Computed values

SrCaSn2O6 (Fm-3m) | GGA-PBEsol | mean electron effective mass: 0.21 m_e